Calculated properties

Within transition-state theory on r²SCAN+rVV10, the reaction Hf(OiPr)4 → C12H27HfO4* + H* (by C-H scission; Hf(OiPr)4 = tetraisopropoxohafnium) at a full inhibitor layer of (dimethylamino)trimethylsilane (bound by SiMe3(NMe2) → SiC5H14N* + ½ H2; 2.0 per nm²) on bare W(110) (1.48 nm² cell, gas at 10 Pa) (remark: not checked against measurements; an unconfirmed saddle; the inhibitors move aside, over an unknown barrier; with estimated vibrations) is found to have an Arrhenius activation energy of the surface reaction starting from the adsorbed state at 250 °C of 1.07 eV, a log10 of the forward prefactor in s⁻¹ at 250 °C, with the adsorbed state as the initial state of 9.6, a lg(k/s⁻¹) for the reaction starting from the adsorbed state, 250 °C of -0.6, a lg(k_rev/s⁻¹), T = 250 °C of 5.2 and a lg of the reactive collision probability at the surface at 250 °C of -13.5.
Within transition-state theory on optB88-vdW//r²SCAN+rVV10, the reaction [C6H5N]H* + AlMe3 → [C6H5N]AlMe2* + CH4 (AlMe3 = trimethylaluminium) at a full inhibitor layer of aniline (bound by aniline + OH* → C6H6N* + H2O; 4.5 per nm²), less one molecule per cell, on amorphous Al2O3 with 7.2 OH per nm² (1.11 nm² cell, gas at 10 Pa) (remark: not checked against measurements; one patch of a glass that a learned potential made; the slab has a lower form; with estimated vibrations) is found to have an Arrhenius activation energy of the surface reaction starting from the adsorbed state at 250 °C of 0.90 eV, a lg(k/s⁻¹) for the reaction starting from the adsorbed state, 250 °C of 0.5, a lg(k_rev/s⁻¹), T = 250 °C of -0.2 and a lg of the reactive collision probability at the surface at 250 °C of -6.0.
The reaction O-H* + RuCp2 → O-Ru(C5H5)* + CpH (RuCp2 = bis(cyclopentadienyl)ruthenium) at a full inhibitor layer of acetic acid (bound by AcOH + OH* → C2H3O2* + H2O; 3.4 per nm²), less one molecule per cell, on amorphous SiO2 with 4.1 OH per nm² (1.45 nm² cell, gas at 10 Pa) was studied in transition-state theory on HSE06-D3(BJ)//r²SCAN+rVV10 (remark: not checked against measurements; one patch of a glass that a learned potential made; the slab has a lower form; with estimated vibrations), where its Arrhenius activation energy of the surface reaction starting from the adsorbed state at 250 °C equals 2.41 eV, its lg(k/s⁻¹) for the reaction starting from the adsorbed state, 250 °C equals -11.7, its lg(k_rev/s⁻¹), T = 250 °C equals 4.0, its Arrhenius-form activation energy for release of the gaseous product from the surface at 250 °C equals 1.03 eV, its log10(k_des/s⁻¹) of the gaseous product at 250 °C equals 8.0 and its lg of the reactive collision probability at the surface at 250 °C equals -22.5.
The reaction N-H* + Si2H6 → N-SiH3* + SiH4 on non-crystalline Si₃N₄ with 4.3 surface NH₂ and 4.3 surface NH per square nanometer (at a gas pressure of 10 Pa, in a 1.16 nm² simulation cell) was studied in transition-state theory on rev-vdW-DF2//r²SCAN+rVV10 (remark: this method missed its lab check on sticking probabilities; a lower path may exist; its edge-sharing tetrahedra may be unusually reactive; one patch of a glass that a learned potential made; the slab has a lower form; with estimated vibrations), where its Arrhenius activation energy of the surface reaction starting from the adsorbed state at 250 °C equals 1.27 eV, its lg(k/s⁻¹) for the reaction starting from the adsorbed state, 250 °C equals 0.5, its lg(k_rev/s⁻¹), T = 250 °C equals -4.2 and its lg of the reactive collision probability at the surface at 250 °C equals -12.1.